Crystal	Case	Method	Remark	Isotropic ⁹¹Zr HFCC [MHz]
baddeleyite (ZrO2)	osmium atom occupying a zirconium lattice site, charge -1, spin 1/2, about C1 symmetry, nucleus: Zr with 7 O at 2.04 to 2.29 Å, 3.34 Å from the atom with the most spin	PBEsol on HSE06 geometries	hardly checked against measurements for such a metal; the isotropic part is numerically unsure by about 3 MHz; the isotropic part lacks core polarization	-13.0